Computed values

wet-etch step in which HF in water breaks the Ga-P bond of the GaP cluster model Ga(OH)2(H2O)-PH2, 2 additional explicit H₂O, etchant at 1 mol L⁻¹, path starting with binding of the new group at the metal center by PBE0-D3(BJ)/SMD//B3LYP-D4 (remark: this method missed its lab check; includes the metal's uptake of water; the metal may hold too few waters) => Gibbs energy of the reactant complex relative to the separated reactants (25 °C) -16.6 kJ/mol, Gibbs energy of the first transition state relative to the separated reactants (Ga-F forms, Ga-O breaks and 2 H transfers, 25 °C) 25.8 kJ/mol, Gibbs energy of the first intermediate relative to the separated reactants (with the bond whole and a new group other than water on the metal, 25 °C) -29.3 kJ/mol, Gibbs energy of the second transition state relative to the separated reactants (H transfer, 25 °C) 27.7 kJ/mol, Gibbs energy of the second intermediate relative to the separated reactants (with the bond whole and a new group other than water on the metal, 25 °C) -5.1 kJ/mol, Gibbs energy of the product complex relative to the separated reactants (25 °C) -24.3 kJ/mol
Mo6 cluster adsorbed on the bare TiN(111) surface with Ti termination, lowest-lying isomer found, unreacted with the support by PBEsol (remark: the same calculation in r2SCAN+rVV10 missed its lab check; a larger cell may hold a lower, longer shape; the slab's magnetism may be an artefact) => energy per atom relative to the bulk metal 0.97 eV, binding energy per atom against free atoms (positive if bound) 6.15 eV, energy to split into adsorbed clusters of 4 and 2 atoms 0.92 eV, energy to split into adsorbed clusters of 3 and 3 atoms 1.49 eV
polar orthorhombic (Pca21) Hf0.5Zr0.5O2 with Si on 6.25% of the cation sites, (111) film at -1% biaxial strain, one quasi-random Hf15Zr15Si2O64 cell, uniform polarization reversal with the polar and spacer layers swapping roles by PBEsol (remark: not checked against measurements) => energy of the reversed state relative to the start, with the dopants left in place 2.0 meV per formula unit, spontaneous polarization (half the charge switched along c) 43.1 μC/cm²
In-Ga-Zn oxide (amorphous, 1:3:2 metal atomic ratio), O atom (bonded to 1 In, 1 Ga and 1 Zn; 2.90 Å from the defect) at an O vacancy holding one H (charge -1; as H on metal; the missing O was bonded to 2 In, 1 Ga and 1 Zn; nearest metals Ga at 1.8 Å, In at 1.9 Å, Zn at 2.6 Å, In at 3.0 Å and Ga at 3.6 Å) by LAK on r2SCAN geometries (remark: such values missed their lab check; a learned potential made the glass; it may ionize in a larger cell; metals trap two of the electrons, and in HSE06 such forms are almost never as stable as charge +1) => quadrupole coupling C_Q of ¹⁷O 4.87 MHz
a-Ta2O5 with a surface OH coverage of 4.7 per nm², reaction O-H* + HfCp(OMe)3 → O-Hf(OMe)3* + CpH (HfCp(OMe)3 = (cyclopentadienyl)trimethoxohafnium), in-plane cell area 1.27 nm², pressure of the gas 10 Pa by transition-state theory on HSE06-D3(BJ)//r2SCAN+rVV10 (remark: r2SCAN+rVV10 missed its lab check on sticking probabilities; includes a rearrangement of the surface; one patch of a glass that a learned potential made; the slab has a lower form; with estimated vibrations) => log10 of the rate constant of the reaction from the adsorbed state in s⁻¹ (250 °C) 3.5
amorphous AlN, reaction Al-N + HF → Al-F + H-N of one molecule with one Al-N bond, at one 1.99 Å bond picked as typical, with the attacked Al bonded to 4 N, and the leaving N to 4 Al at angles of 102°, 103° and 126° to the bond by r2SCAN+rVV10 (remark: this method missed its lab check on reaction energies; a learned potential made the glass; other bonds change too; the search is unsure in glasses with a metal; the molecule falls apart with no barrier) => reaction energy (from the free gas and the empty glass, negative if favourable) -0.56 eV
formation of Al(CH3CH(CH2)CH3)2* and (Cp)* from Al(CH3CH(CH2)CH3)2(Cp)* on CoAl(110) terminated by both Al and Co atoms by rev-vdW-DF2 (remark: this method missed its lab check; the barrier may be too low, as DFT didn't follow the whole path) => activation barrier from the adsorbed reactant 0.61 eV, energy of the transition state relative to the gas-phase reactant -2.39 eV
cadmium telluride (F-43m, #216), intrinsic stacking fault (ISF) on (111), 3% compressive strain normal to the plane, including the work done against the constant normal stress by HSE06 on r2SCAN geometries => step in an electron's potential energy across the fault (going towards the cation face) 0.021 eV
In-Ga-Zn oxide (amorphous, 1:1:2 metal atomic ratio), In atom (neighbours O at 2.06, 2.12, 2.13, 2.13 and 2.27 Å; nearest metal Zn at 2.90 Å), defect-free, melt-quenched sample 2 by r2SCAN ΔSCF (remark: not checked against measurements; a learned potential made the glass) => core-level In 3d binding-energy shift (relative to its element's mean in the defect-free film) -0.22 eV
o-hafnia (Pca21, #29), S-for-O substitution, substitutional site 4a, first coordination shell 3 × Hf and 1 × O, average site-to-neighbour distance 2.21 Å by r2SCAN => distance from the S atom to its nearest neighbour, O (charge +4) 1.59 Å, displacement of the S atom from the lattice site (charge +4) 1.22 Å, distance from the S atom to its nearest neighbour, O (charge +2) 1.70 Å, displacement of the S atom from the lattice site (charge +2) 0.25 Å, distance from the S atom to its nearest neighbour, Hf (charge 0) 2.34 Å, displacement of the S atom from the lattice site (charge 0) 0.40 Å
hexagonal Pd2Ge (P-62m), r2SCAN structure by LAK + Boltzmann transport with a constant mean free path (remark: not checked against measurements) => transverse orbital magnetoresistance Δρ/ρ (averaged over three axes, with field times mean free path at 100 T nm) 2.4 %, transverse orbital magnetoresistance Δρ/ρ (averaged over three axes, with field times mean free path at 1000 T nm) 55 %, longitudinal orbital magnetoresistance Δρ/ρ (averaged over three axes, with field times mean free path at 100 T nm) 0.73 %, longitudinal orbital magnetoresistance Δρ/ρ (averaged over three axes, with field times mean free path at 1000 T nm) 13 %
InGaZnO4 in a low-density amorphous state at 5.24 g/cm³, In atom (bonded to 5 O; 3.68 Å from the defect) at an O vacancy (charge +2; the missing O was bonded to 1 Ga and 3 Zn; nearest metals Zn at 1.8 Å, Ga at 2.0 Å, Zn at 2.8 Å, Zn at 2.8 Å and In at 3.5 Å) by r2SCAN (remark: not checked against measurements; a learned potential made the glass; includes a lasting rearrangement of the glass; without the cell's charged background, about 0.2 eV higher per unit of positive charge; with the core hole its sign may differ) => initial-state In 1s binding-energy shift (relative to its element's mean in the defect-free film) 0.07 eV, initial-state In 1s binding-energy shift (relative to the same atom without the defect) 0.06 eV
α-cristobalite SiO2(101) terminated by 4.9 non-geminal single silanol groups per nm², reaction O-H* + SiHCl3 → O-SiHCl2* + HCl (first ligand exchange), slab model with a 1.63 nm² lateral cell by ωB97M-V//r2SCAN+rVV10 with a CCSD(T) cluster correction (remark: not checked against measurements) => adsorption energy before reaction (negative if bound) -0.45 eV, reaction energy (from the separated reactants to the separated products) -0.49 eV, reaction energy (from the separated reactants to the adsorbed products, before desorption) -0.82 eV, desorption energy of the gaseous product 0.33 eV
wurtzite gallium nitride (P63mc, #186), Pb-for-Ga substitution, net spin moment: 0 μB for charge +1, 1 μB for charge 0 by HSE06 => mass-weighted displacement ΔQ between the charge states (+1/0) 1.11 amu^½ Å, largest displacement of an atom between the charge states (+1/0) 0.14 Å
isolated W atom on a suspended pristine InSe monolayer by rev-vdW-DF2 on r2SCAN+rVV10 geometries (remark: not checked against measurements; a trap on the path costs more to leave) => barrier to pass through the sheet from where it lands 0.15 eV
reaction Ru(chd)* → Ru(cyclo[CH2CHCHCHCHCH])* + H* on Ru/Si-terminated CsCl-type RuSi(110), chd: 1,3-cyclohexadiene by harmonic transition-state theory on optB88-vdW//rev-vdW-DF2 (remark: the same calculation in rev-vdW-DF2 missed its lab check on barriers; the barrier may be too low, as DFT didn't follow the whole path) => log10 of the forward rate constant in s⁻¹ (200 °C) 8.6, log10 of the forward rate constant in s⁻¹ (300 °C) 9.4, log10 of the forward rate constant in s⁻¹ (400 °C) 10.0, log10 of the backward rate constant in s⁻¹ (300 °C, per site at unit coverages) 9.3
gaseous PH2(CF3), name: (trifluoromethyl)phosphine by CCSD(T)//ωB97X-D3(BJ) => vertical ionization energy 11.14 eV
carbon (Fd-3m, #227), lattice vacancy paired with H in an interstitial position, charge -2, spin 1/2, about Cs symmetry, nucleus: H with 1 C at 1.10 Å, part of the defect, 1.96 Å from the atom with the most spin by PBEsol on HSE06 geometries => isotropic ¹H hyperfine coupling a -0.10 MHz, axial ¹H hyperfine coupling b (A∥ = a + 2b) -6.51 MHz, net spin on the atom (in its Voronoi cell) 0.048 electrons
zinc-blende indium phosphide (F-43m, #216), indium–phosphorus divacancy, charge +1, spin 1/2, about Cs symmetry, nucleus: In with 4 P at 2.56 Å, 4.8 Å from the atom with the most spin by PBEsol on HSE06 geometries => net spin on the atom (in its Voronoi cell) -0.001 electrons
bare W(110), inhibitor layer of 1,3-dimethylimidazol-2-ylidene (bound by IMe → C5H7N2* + ½ H2), 1.48 nm² cell by rev-vdW-DF2//r2SCAN+rVV10 (remark: r2SCAN+rVV10 missed its lab check on layers' densities and losses; the full layer is bonded otherwise than a lone molecule) => saturation coverage (until sites run out or further molecules gain over 2.0 eV less than the first) 3.4 molecules per nm²
gaseous ZnMe(NEtMe)⁻, doublet, anion of: (ethylmethylamido)(methyl)zinc by ωB97X-D3(BJ) (remark: the ion is at best metastable) => zero-point energy 3.887 eV
HF-mediated Si–O bond hydrolysis in Si(OSiH3)2F–OSiH3 (SiO2 cluster model) in water, 3 additional explicit H₂O, etchant at 1 mol L⁻¹, associative reaction path by B3LYP-D4/C-PCM (remark: this method missed its lab check) => Gibbs energy rise at 25 °C (between the two points that set ωB97M-V's barrier) 78.2 kJ/mol
polar o-ZrO2 co-doped on the cation sublattice with Y (6.25%) and Nb (6.25%), stress-free, one Zr28Y2Nb2O64 SQS, monodomain, 1 = long axis, 3 = polarization direction with fluorite as the nonpolar reference by r2SCAN+rVV10 (remark: not checked against measurements) => piezoelectric constant d33 -2.9 pm/V, piezoelectric constant d31 -3.2 pm/V, piezoelectric constant d32 -3.1 pm/V, piezoelectric constant d15 -3.1 pm/V, piezoelectric constant d24 9.3 pm/V, piezoelectric constant d33,f of a clamped film (along c) -4.82 pm/V
gaseous CH2NCH2 by ωB97M-V//ωB97X-D3(BJ) (remark: not checked against measurements) => adiabatic ionization energy 6.80 eV